Simulation summary

At the HSE level, C10H6CuN4NiS4 [P42/mmc] shows an optical dielectric constant of 3.64, a refractive index n of 1.91, a Δn of 0.486, a normal-incidence reflectance below the band gap of 0.098 and an electronic polarizability of 41.4 Å³ per formula unit.
According to r²SCAN, AgPO4 [C2/c] has an optical dielectric constant of 5.33, a lattice contribution to the static dielectric constant of 2.61, a refractive index n of 2.31, a Δn of 0.339, a normal-incidence reflectance below the band gap of 0.157 and an electronic polarizability of 11.6 Å³ per formula unit.
At the HSE level, Ni2CaO4 [C2/c] shows an optical dielectric constant of 5.72, a refractive index n of 2.39, a Δn of 0.283, a normal-incidence reflectance below the band gap of 0.168 and an electronic polarizability of 11.3 Å³ per formula unit.
At the HSE level, BaCa2Ge3O9 [P-1] shows an optical dielectric constant of 3.02, a refractive index n of 1.74, a Δn of 0.030, a normal-incidence reflectance below the band gap of 0.073 and an electronic polarizability of 20.6 Å³ per formula unit.
According to HSE, Co(CH4N2S)2(SCN)2 [P-1] has an optical dielectric constant of 3.53, a refractive index n of 1.88, a Δn of 0.384, a normal-incidence reflectance below the band gap of 0.093 and an electronic polarizability of 29.5 Å³ per formula unit.
At the r²SCAN level, Ba2Ta2O7 [Imma] (remark: has imaginary modes) shows an optical dielectric constant of 4.54, a refractive index n of 2.13, a Δn of 0.023, a normal-incidence reflectance below the band gap of 0.131, an electronic polarizability of 21.1 Å³ per formula unit and a largest ωLO among the polar modes of 716 cm⁻¹.
According to HSE, Al3InSb4 [P-43m] has an optical dielectric constant of 10.7, a refractive index n of 3.26, a Δn of 0.000, a normal-incidence reflectance below the band gap of 0.282 and an electronic polarizability of 44.4 Å³ per formula unit.
According to HSE, α-nickel pyrophosphate [P21/c] has an optical dielectric constant of 3.04, a refractive index n of 1.74, a Δn of 0.036, a normal-incidence reflectance below the band gap of 0.074 and an electronic polarizability of 11.4 Å³ per formula unit.
According to HSE, NiFe2P2O8 [P21/c] has an optical dielectric constant of 3.06, a refractive index n of 1.75, a Δn of 0.081, a normal-incidence reflectance below the band gap of 0.074 and an electronic polarizability of 14.4 Å³ per formula unit.
According to HSE, LiLa4CuO8 [Cmmm] has an optical dielectric constant of 4.69, a refractive index n of 2.17, a Δn of 0.051, a normal-incidence reflectance below the band gap of 0.136 and an electronic polarizability of 24.1 Å³ per formula unit.
At the r²SCAN level, alpha-strontium cyanamide shows an optical dielectric constant of 3.04, a lattice contribution to the static dielectric constant of 4.34, a refractive index n of 1.74, a Δn of 0.298, a normal-incidence reflectance below the band gap of 0.073 and an electronic polarizability of 6.44 Å³ per formula unit.
At the r²SCAN level, HfMg6S8 [Fm-3m] shows an optical dielectric constant of 5.21, a lattice contribution to the static dielectric constant of 9.88, a refractive index n of 2.28, a Δn of 0.000, a normal-incidence reflectance below the band gap of 0.153 and an electronic polarizability of 39.5 Å³ per formula unit.
At the HSE level, MnO2 [I4/m] shows an optical dielectric constant of 6.24, a refractive index n of 2.50, a Δn of 0.359, a normal-incidence reflectance below the band gap of 0.183 and an electronic polarizability of 5.13 Å³ per formula unit. In the lab, MnO2 (pyrolusite, P42/mnm) shows a refractive index of 2.4 (at 589 nm).
At the HSE level, MnRb3H5 [I4/mcm] shows an optical dielectric constant of 2.85, a refractive index n of 1.69, a Δn of 0.016, a normal-incidence reflectance below the band gap of 0.066 and an electronic polarizability of 17.2 Å³ per formula unit.
According to HSE, Sr2MgS3 [Pnma] has an optical dielectric constant of 4.31, a refractive index n of 2.08, a Δn of 0.022, a normal-incidence reflectance below the band gap of 0.123 and an electronic polarizability of 18.5 Å³ per formula unit.
At the r²SCAN+U and HSE06 level, FeYGe2O7 [C2/m] shows an optical dielectric constant of 3.66, a lattice contribution to the static dielectric constant of 9.71, a refractive index n of 1.91, a Δn of 0.058, a normal-incidence reflectance below the band gap of 0.098 and an electronic polarizability of 15.3 Å³ per formula unit.
At the HSE level, CdI2-type titanium dichloride [P-3m1] shows an optical dielectric constant of 3.44, a refractive index n of 1.86, a Δn of 0.251, a normal-incidence reflectance below the band gap of 0.090 and an electronic polarizability of 7.38 Å³ per formula unit.
According to r²SCAN and r²SCAN+rVV10, SnPb7Te8 [Fm-3m] has an optical dielectric constant of 25.5, a refractive index n of 5.05, a Δn of 0.000, a normal-incidence reflectance below the band gap of 0.448, an electronic polarizability of 115 Å³ per formula unit and a largest ωLO among the polar modes of 120 cm⁻¹.
According to HSE, MnLaBaN4 [P21/m] has an optical dielectric constant of 5.39, a refractive index n of 2.32, a Δn of 0.177, a normal-incidence reflectance below the band gap of 0.158 and an electronic polarizability of 16.7 Å³ per formula unit.
According to HSE, HfCoCa2O6 [P21/c] has an optical dielectric constant of 5.58, a refractive index n of 2.36, a Δn of 0.032, a normal-incidence reflectance below the band gap of 0.164 and an electronic polarizability of 16.3 Å³ per formula unit.
At the HSE level, CoSbS [Pbca] shows an optical dielectric constant of 16.2, a refractive index n of 4.03, a Δn of 0.164, a normal-incidence reflectance below the band gap of 0.363 and an electronic polarizability of 10.1 Å³ per formula unit.
According to HSE, AuLa3SiS7 [P63] has an optical dielectric constant of 6.40, a refractive index n of 2.53, a Δn of 0.023, a normal-incidence reflectance below the band gap of 0.188 and an electronic polarizability of 42.6 Å³ per formula unit.
According to HSE, Mo2Hg2O7 [P-1] has an optical dielectric constant of 4.97, a refractive index n of 2.23, a Δn of 0.461, a normal-incidence reflectance below the band gap of 0.145 and an electronic polarizability of 22.6 Å³ per formula unit.
According to HSE, Zn4Si2O7(OH)2·H2O [Imm2] has an optical dielectric constant of 2.56, a refractive index n of 1.60, a Δn of 0.027, a normal-incidence reflectance below the band gap of 0.053 and an electronic polarizability of 18.7 Å³ per formula unit. In experiments on Zn4Si2O7(OH)2·H2O (Imm2), the refractive index is 1.62 (hemimorphite, at 589 nm, mean index) and the size of the birefringence is 0.022 (hemimorphite, at 589 nm).